Computed values

formula, space group, case, method, result
orthorhombic TiTaAl6, Cmmm, -, GGA-PBE, mean density of states in a window of roughly ±0.4 eV centred on EF 0.313 states/eV per atom
orthorhombic GaTeCl, Pnnm, "atomically thin sheet, 2-layer", PBE+D3(BJ), CBM depth below vacuum 4.25 eV